Calculated properties

Within PW91, a CdSb-type ZnAs(010) slab (11.0 Å film) is found to have an IP of 4.8 eV.
Within LAK, the (001) surface of BiAsO4 (I41/a) (11.6 Å film) is found to have an IP of 7.6 eV.
The neutral oxygen vacancy (next to 2 Al and 1 Ta) in Al1 O4 Ta1 (I4₁md, #109) (36-atom cell) was studied in PBEsol (remark: doubtful: the moment doesn't fit the electron count, so bands are partly filled on this k-mesh), where its cell spin magnetic moment equals 1.106 μB and its highest spin magnetic moment among all atomic sites equals 0.508 μB.
a Be1 Li1 P1(100) slab (P4/nmm, #129) (5.4 Å film) was studied in PBE, where its IP equals 4.5 eV.
Within LDA, a neutral interstitial lithium atom in zinc blende GeC (F4̄3m, #216) (54-atom cell, C-rich) (remark: doubtful: it includes the strain energy of another functional's geometry) is found to have a ΔEf of 1.2 eV.
Within WC, Al4 As1 Sb3 (P4̄3m, #215) is found to have a direction-averaged hole mass mh (harmonic mean) of 0.175 m_0.
Within PBE, a lead-for-indium substitution (site 1 of 2) in Ca1 In2 Si2 (P4mm, #99) (25% Pb) is found to have a near-Fermi-level density of states (DOS, window half-width ≈ 0.4 eV) of 0.204 states/eV per atom.
Within PET-OMat-S (machine-learned potential), MnFeNi (I4mm) (remark: not the ground state) is found to have an atomic volume of 11 A^3/atom.
Cd1 Mg3 O6 Zn2 (P1, #1) was studied in PBE+D3, where its direction-averaged hole mass mh (harmonic mean) equals 0.940 m_0.
Within LDA, beta-Y₂Si₂O₇ is found to have a calculated Eg^dir of 4.710 eV.
Within PET-OMat-S (machine-learned potential), Br12 Cd3 Cs4 Pb1 (Im3̄m, #229) is found to have an atomic volume of 37 A^3/atom.
an Al3 N4 Sc1(010) slab (Cm, #8) (6.4 Å film) was studied in PBEsol, where its IP equals 5.1 eV.
Within PBE+rVV10L, a Cu1 P1 Si1 Zr1(100) slab (P4/nmm, #129) (3.6 Å film) (remark: doubtful: it includes the strain energy of another functional's geometry) is found to have a surface energy per unit area of 1.8 J m-2.
The neutral tin vacancy (next to 3 C) in C4 Ge4 Si5 Sn3 (P3m1, #156) (48-atom cell, from the pure elements) was studied in PET-OMat-S (machine-learned potential), where its ΔEf equals 1.0 eV.
a Cu3 In1 O2(0001) slab (R3̄m, #166) (13.0 Å film) was studied in PBE, where its electron affinity (EA) equals 3.9 eV.
Within RPBE, an Ir2 Ni1 Si6(100) slab (Immm, #71) (7.8 Å film) is found to have a workfunction of 4.7 eV.